Computed values

Crystal, Space group, System, Theory, Result
gaseous trimethylbismuth (BiMe3), -, "Bi atom (bonded to 3 C), isolated, in vacuum", r²SCAN on r²SCAN+rVV10 geometries, "Bader charge of Bi (ground state) 0.92 e; Bader charge of Bi (with the core hole, counting its charge) 1.16 e"
Al, Fm-3m, Bi on Al's site at the coherent twin boundary on (111), r²SCAN (VASP), Bader charge of Bi (on the site nearest the fault plane) -1.1 e; shortest Bi-Al distance (on the site nearest the fault plane) 2.937 Å; displacement of Bi off its site (on the site nearest the fault plane) 0.00 Å; Bader charge of Bi (far from the fault) -1.1 e; shortest Bi-Al distance (far from the fault) 2.937 Å; displacement of Bi off its site (far from the fault) 0.00 Å